Calculated properties

Crystal & System & Method & Remark & Result \\
\hline
α-cristobalite SiO2(101) with a single-silanol surface concentration of 4.9 × 10¹⁴ cm⁻² & reaction O-WF5* + H2Se → O-WF4(SeH)* + HF (co-reactant's ligand exchange; following O-H* + WF6 → O-WF5* + HF; the grafted W is bonded to one O of the surface), 1.63 nm² cell & r²SCAN+rVV10 & - & ZPE(TS) − ZPE(adsorbed reactants) 0.02 eV; ZPE(TS) − ZPE(separated reactants) 0.07 eV; change in zero-point energy upon adsorption, before any reaction 0.05 eV; ZPE(separated products) − ZPE(separated reactants) 0.03 eV \\
H-covered Ge(110) with one adatom bound to each topmost Ge & etch step (*Ge)(*GeH)2GeCl + HF(g) → (*Ge)(*GeH)GeClF + *GeH2 (HF breaking the Ge-Ge chain bond), 1.36 nm² cell & r²SCAN+rVV10 & - & change in zero-point energy from the adsorbed reactant to the transition state -0.15 eV; change in zero-point energy from the separated reactants to the transition state -0.10 eV; ΔE_ZPE of adsorption into the pre-reaction state 0.06 eV; vibrational zero-point correction to the product energy with respect to the infinitely separated reactants 0.02 eV \\
β-Si3N4(0001) surface with 6.0 NH2 and 6.0 NH groups per nm² & etch step (*N)SiF3 + HCl(g) + H2O(g) → *NH + H2O(g) + SiClF3(g) (HCl breaking the last Si-N back bond, with H2O as the proton's relay; once the site has reacted with 2 HF; the site also has a dative bond), 1.50 nm² cell & r²SCAN+rVV10 & other bonds change too; the reference surface relaxed to a lower form; the saddle covers only a later part of the step & ZPVE correction to the activation barrier from the adsorbed state -0.15 eV; zero-point vibrational energy correction to the TS energy, with separated reactants as the zero of energy 0.13 eV \\
bixbyite-structure In2O3(111) surface hydroxylated with 3.4 bridge-bonded OH per nm² & reaction O-GaEt2* + H2O → O-GaEt(OH)* + C2H6 (co-reactant's ligand exchange; following O-H* + GaEt3 → O-GaEt2* + C2H6; the grafted Ga is bonded to one O and one OH of the surface), 1.78 nm² cell & r²SCAN+rVV10 & - & difference in zero-point energy between the transition state and the adsorbed state -0.15 eV; ZPE correction to the apparent activation barrier, measured from the separated reactants -0.02 eV; ZPE(adsorbed state before reaction) − ZPE(separated reactants) 0.13 eV; change in zero-point energy from the separated reactants to the separated products 0.07 eV \\
beta-ZrF4 (100) & ligand transfer F* + Ga(CH3)3 → CH3* + GaF(CH3)2, which hands CH3 to a top Zr atom (originally bonded to 6 F), 1.54 nm² cell & r²SCAN+rVV10 & - & ZPVE correction to the activation barrier from the adsorbed state -0.02 eV; zero-point vibrational energy correction to the TS energy, with separated reactants as the zero of energy 0.07 eV; ZPE correction to E_ads before reaction 0.09 eV; ΔE_ZPE for the reaction, from isolated reactants to isolated products -0.02 eV \\
clean rutile TiO2(110) & reaction AlMe3 → AlMe2* + Me* (dissociative adsorption), 1.15 nm² cell & r²SCAN+rVV10 & sensitive to the slab's thickness & difference in zero-point energy between the transition state and the adsorbed state -0.01 eV; ZPE correction to the apparent activation barrier, measured from the separated reactants 0.01 eV; ZPE(adsorbed state before reaction) − ZPE(separated reactants) 0.02 eV \\
clean (-111) facet of monoclinic HfO2 & reaction SiCl3* → SiCl2* + Cl* (further dissociation; following Si2Cl6 → SiCl3* + SiCl3*; the grafted Si is bonded to one O of the surface; SiCl3 = trichlorosilyl), 1.31 nm² cell & r²SCAN+rVV10 & - & zero-point energy correction to the activation energy -0.01 eV; difference in zero-point energy between products and reactants (products minus reactants) 0.03 eV \\
α-AlF3(11-20) & ligand transfer F* + AlCl(CH3)2 → Cl* + AlF(CH3)2, which hands Cl to a top Al atom (originally bonded to 5 F), 1.39 nm² cell & r²SCAN+rVV10 & - & ZPVE correction to the activation barrier from the adsorbed state -0.01 eV; zero-point vibrational energy correction to the TS energy, with separated reactants as the zero of energy 0.05 eV; ZPE correction to E_ads before reaction 0.07 eV; ΔE_ZPE for the reaction, from isolated reactants to isolated products -0.01 eV \\
Si0.5Ge0.5(100)-(2×1), with one H on each dimer atom & etch step H2O2(g) → H2O (near the surface, with no covalent bond to it) + O (on the site's neighbour Ge and a further Ge), with the surface's Ge-Ge parted (the first reaction of H2O2 near the Si-Ge back bond of (*Ge)(*GeH)(*Si)SiH), near the site: one Ge that starts bonded to Si at 2.40, Ge at 2.43, Ge at 2.45 and Ge at 2.45 Å, 1.22 nm² cell & r²SCAN+rVV10 & one random arrangement of the alloy & change in zero-point energy from the adsorbed reactant to the transition state -0.09 eV; change in zero-point energy from the separated reactants to the transition state -0.06 eV; ΔE_ZPE of adsorption into the pre-reaction state 0.03 eV \\
otherwise H-terminated InN(0001)-(2×2) with N adatoms & reaction SiH3* + H* → SiH4(g) (recombinative desorption) at an adatom and the nearest rest atom (N-SiH3 and In-H), 1.30 nm² cell & r²SCAN+rVV10 & the reference surface relaxed to a lower form & zero-point energy correction to the activation energy 0.00 eV \\
clean (110) surface of InAs & reaction GaCl3(g) → GaCl2* + Cl* (dissociative adsorption; GaCl2 goes to the As atom and Cl to the In atom) at two bonded surface atoms (bare In and bare As), 1.57 nm² cell & r²SCAN+rVV10 & - & difference in zero-point energy between the transition state and the adsorbed state -0.01 eV; ZPE correction to the apparent activation barrier, measured from the separated reactants 0.01 eV; ZPE(adsorbed state before reaction) − ZPE(separated reactants) 0.02 eV; ΔE_ZPE of the product state, referenced to the separated reactants 0.01 eV \\
clean nickel (111) surface & reaction H2 → H* + H* (dissociative adsorption), 0.83 nm² cell & r²SCAN+rVV10 & - & difference in zero-point energy between the transition state and the adsorbed state -0.09 eV; ZPE correction to the apparent activation barrier, measured from the separated reactants 0.01 eV; ZPE(adsorbed state before reaction) − ZPE(separated reactants) 0.10 eV; ΔE_ZPE of the product state, referenced to the separated reactants 0.09 eV \\
hydroxylated monoclinic ZrO2(001), with 7.5 bridging OH per nm² & etch step *Zr + *OH + HI(g) → *Zr-I + H2O(g) (HI turning OH into H2O), 1.07 nm² cell & r²SCAN+rVV10 & - & change in zero-point energy from the adsorbed reactant to the transition state 0.00 eV; change in zero-point energy from the separated reactants to the transition state 0.03 eV; ΔE_ZPE of adsorption into the pre-reaction state 0.03 eV; ZPE(separated products) − ZPE(separated reactants) 0.06 eV \\